Simulation summary

Within DFT (LDA), La2O2Se (P-3m1, No. 164) (+2% uniaxial strain along [0001], other dimensions held) is found to have a mean electron mass of 0.80 electron masses.

A two-dimensional (2D) nanosheet of SnHfSe4 was studied in HSEsol (remark: doubtful: the step to a band edge, which was taken from another method's bands, may not hold here), where its calculated band gap equals 0.00 eV.